Simulation summary

compound; space group; system; method; remark; result
amorphous InGaZnO4; -; "Ga atom (bonded to 4 O; 2.88 Å from the defect) at interstitial H (charge -1; as H on metal; nearest metals In at 1.8 Å, Zn at 2.0 Å, Ga at 2.9 Å, Ga at 3.0 Å and Ga at 3.2 Å)"; LAK on r2SCAN geometries; "such values missed their lab check; a learned potential made the glass; usually not the lowest form at this charge; includes a lasting rearrangement of the glass"; gallium-71 quadrupolar coupling C_Q 13.3 MHz
CH2 on α-cristobalite SiO2(101) with 4.9 single silanols per nm²; -; coverage 0.61 per nm², intact; r2SCAN+rVV10; at best metastable, as a reacted form is lower in r2SCAN+rVV10; "slab deformation energy 2.35 eV; E_def(adsorbate) 0.25 eV; E_int between the deformed adsorbate and surface -3.13 eV; nonlocal correlation contribution to the adsorption energy (dispersion) -0.15 eV; zero-point vibrational energy difference upon adsorption 0.29 eV; highest harmonic vibrational frequency of the adsorbate 3195 cm^-1"
Ru(0001) with a quarter monolayer of atomic oxygen adsorbed at hcp hollows in a (2×2) arrangement; -; "Cl atom (in BCl2; bonded to B, and to Ru of the surface) of reacted BCl3 (split into BCl2 (on O and Ru) and Cl (on Ru)), coverage 0.99 per nm²"; r2SCAN+rVV10; other products may be lower; "interatomic distance between bonded Cl and B atoms 1.87 Å; Cl–Ru(surf) bond length 2.47 Å; perpendicular height above the outermost heavy atom of the adsorbate-free substrate 1.3 Å"
monoclinic HfO2; P21/c; Cd on Hf's site, net spin 1 μB at charge +1 and 0 μB at charge 0; DD-r2SCAN; the same atoms are lower as another defect; "E(0/+1) - E_VBM 1.12 eV; E_CBM - E(0/+1) 5.46 eV"